Computed values

nickel nitride (Ni3N) [P6322, hexagonal], -0.5% uniaxial deformation along [1-100] by DFT (r2SCAN) => a-axis lattice constant 4.557 Å, lattice parameter c 4.250 Å, calculated density 8.233 g/cm3, average distance from each atom to its closest neighbor 1.863 Å, shortest Ni nearest-neighbour distance 1.862 Å, distance from nickel to the furthest atom in its first coordination sphere 1.866 Å; vs measured: unstrained Ni3N (P6322): a = 4.622, c = 4.306 Å; unstrained Ni3N (hexagonal, P6322): density = 7.66 g/cm³
Mn2Cu3Ge [P63/mmc] by OFR2 (remark: not the ground state) => V/N 13 Å³ per atom
Ti4Rh4As3P [Pm, monoclinic] by r2SCAN+rVV10 => density of electronic states g(E) within roughly 0.4 eV on either side of the Fermi level 0.383 states/eV per atom
HfNiAl [P-62m, hexagonal], -3.6% uniaxial deformation along [1-100] by DFT (r2SCAN) => a-axis lattice constant 6.619 Å, lattice parameter c 3.588 Å, calculated density 9.578 g/cm3, average distance from each atom to its closest neighbor 2.537 Å, shortest Hf nearest-neighbour distance 2.678 Å, distance from hafnium to the furthest atom in its first coordination sphere 3.001 Å
ZrPtPb [F-43m] by PET-OMAD-S (machine-learned potential) => longitudinal wave speed c_L in a polycrystal 4.057 km s⁻¹, transverse elastic wave velocity in the polycrystal 2.114 km s⁻¹, Debye temperature (elastic) 251.2 K
Lu2NiAl4Si2 [I4/mmm, tetragonal] by MACE-MPA-0 (machine-learned potential) => c44 61.41 GPa, polycrystalline Poisson's ratio ν (Hill average) 0.248, longitudinal wave speed c_L in a polycrystal 5.442 km s⁻¹, transverse elastic wave velocity in the polycrystal 3.151 km s⁻¹, Debye temperature (elastic) 401.5 K
TiIr [P4/mmm], -0.8% uniaxial strain along [001] by PET-OMat-S (machine-learned potential) => strain energy per atom 0.627 meV/atom, uniaxial stress σ (positive in tension) -1.678 GPa
Cu4NiSi2S7 [C2] by DFT (r2SCAN) => density of electronic states g(E) within roughly 0.4 eV on either side of the Fermi level 0.328 states/eV per atom, spin polarization near the Fermi level -20.26 %, largest local magnetic moment (spin contribution) 1.213 μB
L12 Fe3Ga, uniaxial ε_[110] = +2%, ε_⊥ = 0 by DFT (r2SCAN) => average distance from each atom to its closest neighbor 2.575 Å, shortest Fe nearest-neighbour distance 2.575 Å, distance from iron to the furthest atom in its first coordination sphere 2.626 Å
ScMnH5 [C2/c, monoclinic] by DFT (r2SCAN) (remark: doubtful) => lowest q = 0 optical phonon frequency ν_opt (minus sign if imaginary) -240.9 1/cm
WMnFeGa [P4222, tetragonal] by DFT-PBEsol => V/N 12 Å³ per atom
MnNi7 [Fm-3m, cubic] by OFR2 => density of electronic states g(E) within roughly 0.2 eV on either side of the Fermi level 1.042 states/eV per atom, spin polarization near the Fermi level -62.30 %, largest local magnetic moment (spin contribution) 3.349 μB
HfRh [P4/mmm, tetragonal], fixed TiRh cell by LDA (VWN) => density of electronic states g(E) within roughly 0.2 eV on either side of the Fermi level 0.840 states/eV per atom, average band velocity magnitude at E_F 5.236 10⁵ m/s
Na2MnSnSe4 [I-4, tetragonal], -2.4% uniaxial deformation along [001] by DFT (r2SCAN) => total magnetic moment per atom 0.0 μ_B/atom
MnFe3Pd3Ni [Pmm2, orthorhombic], (001) biaxial strain, ε = +0.8% by DFT (r2SCAN) => V/N 14 Å³ per atom
NbWPd8 [P4/m] by MACE-MPA-0 (machine-learned potential) => formation energy from the elements -0.2 eV per atom
In4Ga2Se5S [P3m1, trigonal], uniaxial ε_[1-100] = +2.4%, ε_⊥ = 0 by HSE06+D3 (remark: doubtful: a control may not isolate what it is meant to, or may not be quite as described) => calculated smallest valence-to-conduction band gap at the same k-point 1.126 eV, harmonic mean of the directional hole effective masses 0.306 mₑ
MgGaF5 [C2/c, monoclinic] by DFT (r2SCAN) => mean bond length between the Ga site and its 7 nearest neighbours 2.053 Å
layered perovskite strontium orthotitanate, uniaxial ε_[110] = +4.5%, ε_⊥ = 0 by HSE03 => calculated smallest valence-to-conduction band gap at the same k-point 3.230 eV
Ir2Ag3Cu2 [C2/m, monoclinic], fixed Co2Ag3Cu2 cell by DFT (r2SCAN) => density of electronic states g(E) within roughly 0.2 eV on either side of the Fermi level 0.810 states/eV per atom
CdMg4SeTe4 [Imm2, orthorhombic] by DFT-PBEsol => V/N 32 Å³ per atom
Al3In2N5 [Immm], on the lattice of Sc3In2N5 by rSCAN => harmonic mean of the directional hole effective masses 0.639 mₑ
Y3CuAg2Sn3 [P-62m] by PET-MAD-S 1.6 (machine-learned potential) => bulk modulus B_0 77 GPa
Pt3S3TeSe2 [Cm, monoclinic], (001) biaxial strain, ε = -1.6% by DFT-PBEsol => density of electronic states g(E) within roughly 0.2 eV on either side of the Fermi level 0.215 states/eV per atom, strain energy per atom 5.255 meV/atom, mean biaxial stress (tension positive) -2.640 GPa